Simulation summary

At the r2SCAN+rVV10 level, a neutral vacant praseodymium site in Pr3CBr5 in P-1, No. 2 (Pr-rich chemical potentials, position 2i, (x, y, z) = (0.11, 0.54, 0.26)) shows a defect formation energy of 2.1 eV. At the r²SCAN level, a neutral vacant scandium site in Sc5TiCu6 in Immm, No. 71 (Wyckoff position 4j (0.5, 0, 0.16), Sc-rich limit) shows a defect formation energy of 1.6 eV. At the r²SCAN level, a neutral vacant germanium site in Sc5Ge3 in P6_3/mcm, No. 193 (Ge-rich regime) shows a defect formation energy of 3.7 eV. At the r²SCAN level, a neutral vacant indium site in LaIn2 in Imma, No. 74 (In-rich regime) shows a defect formation energy of 1.7 eV.